DFT results

Task: estimate the PET-MAD-S 1.6 (machine-learned potential) result for a Bi dopant on a Te site (next to 3 Cd and 1 Hg) in Cd5HgSe4Te2 [Cm] (site fraction 1/6).
Answer: substitution energy 1.76 eV

Q: What does r²SCAN give for neutral Mo on the Cu site in Cu6MoO8 [Pm-3] (30 atoms per supercell) (remark: doubtful: the cells may be in different spin or electronic states, so their differences needn't come from the stated change)?
A: The average DOS within approximately ±0.4 eV of the Fermi level is 0.217 states/eV per atom, the spin polarisation in the vicinity of the Fermi level is -38.36 % and the net spin magnetic moment per cell is 8.93 μ_B.

Task: estimate the GGA-PBEsol result for a neutral Pd monovacancy in BaLaPd2Sb2 [P-3m1] (24 atoms per supercell) (remark: doubtful).
Answer: average DOS within approximately ±0.4 eV of the Fermi level 0.480 states/eV per atom

Q: What does HSE06 give for the (010) surface plane of V2Ti2O7 [C2/m] (12.8 Å thick)?
A: The magnetic moment is 0.36 μ_B/atom.